Calculated properties

We ran r²SCAN on Co₄B₆O₁₃ [I4̄3m] (remark: not the ground state) and found that its maximum atom-resolved spin moment is 2.561 μB.